Calculated properties

rMS-RPBEl gives Li5LuF8 (I-4m2) a volume of 10 A^3/atom.
PBEsol gives TlCs3F4 (R3m) a volume of 26 A^3/atom.
AM05 predicts that Zn2PtNiSr4N2 (I4/mmm) has a volume of 21 A^3/atom.
mBEEF gives Rb2Cd2SSe2 (C2/m) a volume of 32 A^3/atom.
r2SCAN+SOC predicts that CrV4 (R-3m) (12 GPa) has a volume of 12 A^3/atom.
r2SCAN+rVV10 predicts that PtSnTiSe6 (P312) (1.5 GPa) has a volume of 23 A^3/atom.
HSE06 gives Sr2Ag3In (Cm) (at 1 GPa) a volume of 27 A^3/atom.
PBEsol gives CuRh2Pt (Cmmm) a volume of 14 A^3/atom.